Simulation summary

Ti3Mo3Al2C4 (P3m1, No. 156) by DFT-PBE => density of states N(E) averaged over approximately E_F ± 0.4 eV 0.433 states/eV per atom